DFT results

monoclinic Ag<sub>2</sub>LiMgSc<sub>8</sub>Zn<sub>4</sub> in P2/m was studied in GGA-PBEsol, where its calculated electronic band gap equals 0.00 eV.

Within BEEF-vdW, orthorhombic InO<sub>4</sub>W in Cmmm is found to have a calculated electronic band gap of 0.00 eV.